Al2O3: the α-Al2O3(0001) surface with 2 F, 2 O and 2 H added, structure 0584ef / PBEsol / energy relative to the starting structure: -0.23 eV
Si: silicon with 1 C and 4 O added, structure acd85e / PBEsol / energy relative to the starting structure: -0.47 eV
GaN: GaN with 1 O added, and 1 Ga and 1 N removed, in charge state −1, structure 609cf9 / PBEsol / energy relative to the starting structure: -1.23 eV
BN: monolayer hexagonal BN with 1 C, 1 O and 1 H added, and 1 B and 2 N removed, structure 6f865d / PBEsol / energy relative to the starting structure: -1.86 eV
SiO2: α-quartz with 3 C added, structure c0c0ee / PBEsol / energy relative to the starting structure: -0.88 eV
WSe2: monolayer WSe2 with 1 Au, 1 F and 2 W added, and 3 Se removed, structure 62b54f / PBEsol / energy relative to the starting structure: -0.01 eV
WS2: monolayer WS2 with 1 S and 3 H added, structure fbff62 / r²SCAN / energy relative to the starting structure: -1.75 eV
CdTe: CdTe with 1 In and 1 P added, and 1 Cd and 2 Te removed, in charge state −2, structure a5870c / PBEsol / energy relative to the starting structure: 0.26 eV
MoS2: monolayer MoS2 with 4 O added, structure 552b88 / PBEsol / energy relative to the starting structure: 0.87 eV
ZrO2: monoclinic ZrO2 with 1 H added, in charge state +1, structure 75bf90 / PBEsol / energy relative to the starting structure: 0.15 eV
C: diamond with 1 N, 2 Si and 1 H added, and 4 C removed, in charge state −1, structure b7c036 / r²SCAN / energy relative to the starting structure: -0.65 eV
HfO2: the (−111) surface of monoclinic HfO2 with 2 F and 2 H added, and 1 O removed, structure ead333 / PBEsol / energy relative to the starting structure: -2.60 eV
In2O3: In2O3 with 2 Sn added and 3 In removed, in charge state −1, structure af1461 / r²SCAN / energy relative to the starting structure: -0.29 eV
Cu: the Cu(111) surface with 2 C and 3 O added, structure fbe5c5 / PBEsol / energy relative to the starting structure: 0.41 eV
SiC: 4H-SiC with 2 Al, 1 C and 1 N added, and 2 Si removed, in charge state −2, structure 214ebe / r²SCAN / energy relative to the starting structure: -1.26 eV
InSe: monolayer InSe with 2 O added and 1 Se removed, structure 8eee46 / r²SCAN / energy relative to the starting structure: -0.91 eV
MoSe2: monolayer MoSe2 with 1 F, 2 Mo, 1 O and 2 H added, structure 6ccd2d / r²SCAN / energy relative to the starting structure: -5.31 eV
MgO: MgO with 2 B and 1 C added, and 1 Mg removed, in charge state −2, structure 1a406a / PBEsol / energy relative to the starting structure: -5.66 eV